Calculated properties

Cs2ZrB6O12 (R-3) by DFT-HSE06 → computed least direct gap 6.97 eV